Calculations on SrZnBiF (P4/nmm) with r2SCAN yield a Sr–F nearest-neighbor distance of 2.53 Å and a Zn–Bi nearest-neighbor distance of 2.80 Å. With r2SCAN, we obtain for ZrVFe intermetallic (Amm2, no. 38) a bare plasma frequency ωpl of 2.38 eV, a Fermi velocity vF (rms) of 2.09 ×10⁵ m/s, a figure of merit ρ0λ of 20.7 ×10⁻¹⁶ Ω m², a minimum unscreened plasma frequency of 2.36 eV, a largest intraband plasma frequency of 2.40 eV and a ρ0λ along the best axis of 20.0 ×10⁻¹⁶ Ω m². Calculations on Mg4Rh3 (I4/mmm) with r2SCAN yield an absorptive part of the interband relative permittivity at 0.5 eV of 54, an absorptive part of the interband relative permittivity at 0.75 eV of 23, an absorptive part of the interband relative permittivity at 1 eV of 16, an absorptive part of the interband relative permittivity at 1.25 eV of 14, an absorptive part of the interband relative permittivity at 1.5 eV of 16 and an absorptive part of the interband relative permittivity at 2 eV of 12. With HSE06, we obtain for CrBrCl (Cm, no. 8) a calculated Eg (direct) of 3.25 eV.